Ca$_2$In$_3$GaTe$_8$ (space group Pm) by DFT (r2SCAN) -> lowest zone-center optical phonon frequency (negative if imaginary) 24.03 cm-1